First-principles data

Compound, Symmetry, System, Theory, Remark, Surface energy [J m-2], experimental value
β-Si3N4, P63/m, "(0001) surface, 7.3 Å film", PET-OMat-S (machine-learned potential), -, 2.72, Si3N4 (phase not stated): mean surface energy = 1.8 J/m² (clean powder surface)
(11-20) SnSi4C3Ge2 surface, "R3m, rhombohedral", 5.3 Å slab, WC, doubtful: it includes the strain energy of another functional's geometry, 0.98, -
(001) PdRuSi2 surface, "P21, monoclinic", 14.2 Å slab, GGA-PBEsol, -, 2.04, -
(11-20) WC-type TaC surface, -, 10.6 Å slab, RPBE, doubtful: it includes the strain energy of another functional's geometry, 2.45, TaC (phase not stated): mean surface energy = 1.29 J/m² (1373 K)
(001) Co2C surface, "Pnnm, orthorhombic", 7.1 Å slab, GGA-PBE, doubtful: it includes the strain energy of another functional's geometry, 2.79, -
(11-20) AlInPSb surface, "R3m, rhombohedral", 4.3 Å slab, GGA-PBEsol, -, 0.53, -
(0001) AlGaO3 surface, "R-3, rhombohedral", 8.9 Å slab, LDA, doubtful: it includes the strain energy of another functional's geometry, 1.24, -
(100) NiCoHfSi2 surface, "I-4m2, tetragonal", 7.4 Å slab, LDA, doubtful: it includes the strain energy of another functional's geometry, 2.69, -